Q: What does r²SCAN give for a (0 1 2)-oriented V4Mo3Tc surface (Pmmm)?
A: The WF is 4.23 eV.

Q: What does r²SCAN give for Ag9Au17Bi (Imm2)?
A: The shear modulus of elasticity is 26 GPa and the modulus of elasticity is 74 GPa.

Task: estimate the HSE06 result for SmAgTiO4 (P-421m) (remark: 4f levels left out).
Answer: theoretical E_gap 2.88 eV

Task: estimate the r2SCAN+rVV10 result for Ba4Te3Br (I4/mmm).
Answer: formation enthalpy -2.07 eV atom⁻¹

Q: What does r²SCAN give for a (10-14)-oriented RhBO3 surface (R-3c) (on: cation)?
A: The H2O adsorption energy at a metal or metalloid cation site is -1.74 eV, the NH3 adsorption energy at a metal or metalloid cation site is -2.36 eV and the cation-site adsorption energy of H2O relative to that of NH3 is 0.62 eV.

Task: estimate the r²SCAN result for Sc3Ti4ReN8 (Cm).
Answer: formation enthalpy -1.77 eV atom⁻¹

Q: What does PBEsol give for Ga4Si3P3N13 (P-43n)?
A: The theoretical min. direct gap is 2.83 eV.

Q: What does the study of a defect (r2SCAN, against HSE06's band edges) give for the point defect Co_Zn in ZnScAlO4 (R3m)?
A: The E_f(defect) at EF = (EV + EC)/2 for the most favorable chemical potentials is 0.15 eV.

Task: estimate the r²SCAN result for the (11-2) surface of NaCdAlP2 (P2/m).
Answer: surface energy σ 0.53 J/m²

Q: What does PBEsol give for ZrMnAl (Imma) (compare: structure)?
A: The PBEsol equilibrium volume is 15.31 Å3/atom, the E_form at the PBEsol level is -0.316 eV atom⁻¹ and the maximum local magnetic moment (PBEsol) is 0.00 Bohr magnetons.

Task: estimate the r²SCAN result for Sc12Hf11WN24 (P-3m1).
Answer: magnetic moment per atom 0.00 μB/atom

Q: What does r²SCAN give for a (1 1 0)-oriented Co2MoAl surface (Fm-3m)?
A: The WF is 4.83 eV.

Q: What does r2SCAN+rVV10 give for the point defect H_i in chalcopyrite MgSnAs2 (remark: may include the filling of a band)?
A: The single-atom hydrogen binding energy in the host is -1.49 eV.

Q: What does r²SCAN give for a (0 0 1)-oriented KAlGeO4 surface (P21)?
A: The surface energy σ is 0.54 J/m².

Q: What does r2SCAN+U give for Ni(BF4)F (C2/c)?
A: The theoretical E_gap is 4.53 eV.

Q: What does r2SCAN+U+rVV10 give for CuMgTeSe3O10 (P1)?
A: The shear modulus of elasticity is 21 GPa and the modulus of elasticity is 52 GPa.

Task: estimate the r²SCAN result for SrMg3Rh2 (P6/mmm).
Answer: theoretical density 4.84 g/cc, decomposition energy (negative if stable) 68 meV per atom, atomization energy per atom 3.28 eV atom⁻¹ and density of states at the Fermi level 0.34 per eV per atom

Task: estimate the r²SCAN result for ZrSi (I41/amd).
Answer: shear modulus of elasticity 96 GPa and modulus of elasticity 237 GPa

Task: estimate the HSE06+D3 result for Pr2SeS2 (Pnma) (remark: 4f levels left out).
Answer: theoretical min. direct gap 1.10 eV

Task: estimate the HSE06+D3 result for CuBr (Pnma).
Answer: theoretical E_gap 2.37 eV
Measurements on CuBr (zincblende, F-43m) find a band gap of 3.07 eV (4 K, two-photon absorption).

Q: What does r2SCAN+rVV10 give for interstitial Cu in Cd14SnSe16 (Pma2) (remark: may include the filling of a band)?
A: The single-atom copper binding energy in the host is -0.27 eV.

Task: estimate the r²SCAN result for Ba2CuNbO6 (Fm-3m).
Answer: theoretical density 6.68 g/cc, decomposition energy (negative if stable) 39 meV per atom and atomization energy per atom 5.68 eV atom⁻¹

Q: What does r²SCAN give for a (1 0 1)-oriented PdSe surface (P42/m)?
A: The surface energy σ is 0.77 J/m².

Q: What does r2SCAN+rVV10 give for Cd(OH)F (Pnma)?
A: The theoretical density is 5.25 g/cc, the decomposition energy (negative if stable) is 35 meV per atom and the atomization energy per atom is 3.54 eV atom⁻¹.